Computed values

- reaction step from Al(CH3)3* and MoO2F2* to Al(CH3)3F* and MoO2F* on the Mo(110) facet: rev-vdW-DF2 (remark: this method missed its lab check; only an estimate, as no saddle converged; further bonds break past the saddle) activation barrier from the separately adsorbed reactants 0.47 eV
- reaction Ru(C2H5)Cp(CO)2* + O* → Ru(CH3CH)Cp(CO)2* + OH* on Ru(0001) precovered with 5.0 O per nm², 1.59 nm² cell: rev-vdW-DF2 (remark: this method missed its lab check on clean surfaces' barriers) activation barrier from the separately adsorbed reactants 1.08 eV
- the reaction RhCl(PF3)2* + Al* → Rh(PF3)2* + AlCl* on Rh(111): r2SCAN+rVV10//rev-vdW-DF2 (remark: the same calculation in rev-vdW-DF2 missed its lab check; the slab's lower magnetic state isn't used) activation barrier from the separately adsorbed reactants 0.27 eV
- cyclo[CH(O)CHCHCHCHCH]_ad + O_ad → cyclo[CCHCH(O)CHCHCH]_ad + OH_ad on the (111) surface of Ir: optB88-vdW//rev-vdW-DF2 (remark: the same calculation in rev-vdW-DF2 missed its lab check) activation barrier from the separately adsorbed reactants 1.80 eV